[r²SCAN+U+rVV10] Cs2MoI4Cl2 in P-1: effective valence band density of states (300 K) = 1.8e+20 cm^-3, valence-band separation E_v1 − E_v2 within the VBM spin channel = 0.21 eV, energy offset to the valence-band maximum of the other spin channel = 0.06 eV
[r²SCAN+U] Na2VCl6 in P21/c: effective valence band density of states (300 K) = 5.2e+20 cm^-3, valence-band separation E_v1 − E_v2 within the VBM spin channel = 0.00 eV, energy offset to the valence-band maximum of the other spin channel = 0.38 eV
[r²SCAN+rVV10] C22H38F6MnN8O4P in P-1: effective valence band density of states (300 K) = 6.9e+20 cm^-3, valence-band separation E_v1 − E_v2 within the VBM spin channel = 0.31 eV, energy offset to the valence-band maximum of the other spin channel = 0.33 eV
[r²SCAN] LiRuF4 in P21/c: effective valence band density of states (300 K) = 2.3e+21 cm^-3, valence-band separation E_v1 − E_v2 within the VBM spin channel = 0.00 eV, energy offset to the valence-band maximum of the other spin channel = 0.26 eV
[r²SCAN] Gd3CuSnS7 in P63: effective valence band density of states (300 K) = 4.7e+19 cm^-3, valence-band separation E_v1 − E_v2 within the VBM spin channel = 0.00 eV, energy offset to the valence-band maximum of the other spin channel = 0.04 eV
[r²SCAN+rVV10] Rb2Pt3USe6 in Fmmm: effective valence band density of states (300 K) = 5.1e+19 cm^-3, valence-band separation E_v1 − E_v2 within the VBM spin channel = 0.15 eV, energy offset to the valence-band maximum of the other spin channel = 0.42 eV
[r²SCAN] Sr2Am(PO4)2 in R-3m: effective valence band density of states (300 K) = 2.6e+21 cm^-3, valence-band separation E_v1 − E_v2 within the VBM spin channel = 0.00 eV
[r²SCAN] KSr2PuO6 in P21/c: effective valence band density of states (300 K) = 7.4e+19 cm^-3, valence-band separation E_v1 − E_v2 within the VBM spin channel = 0.03 eV, energy offset to the valence-band maximum of the other spin channel = 0.11 eV